rhombohedral Ag3In2 (R-3m) by DFT-LDA → average DOS within approximately ±0.4 eV of the Fermi level 0.284 states/eV per atom
orthorhombic SZr (Pmmn), hafnium dopant on a zirconium site, 25% Hf-doped, under +1% (100) epitaxial strain by PW91 → average DOS within approximately ±0.4 eV of the Fermi level 0.599 states/eV per atom